DFT results

formula & symmetry & theory & result \\
\hline
Sr2Pb2Cu3CmO8 & P2/m & r2SCAN meta-GGA & shortest Cu–O bond length 1.85 Å; shortest Pb–O bond length 2.16 Å; minimum Cm–O interatomic distance 2.46 Å; shortest Sr–O bond length 2.59 Å \\
C10H8CdClN3S & P-1 & r²SCAN+rVV10 & shortest N–H bond length 1.02 Å; shortest C–H bond length 1.08 Å; shortest C–N bond length 1.17 Å; C–C nearest-neighbor distance 1.37 Å; shortest C–S bond length 1.64 Å; shortest Cd–N bond length 2.29 Å \\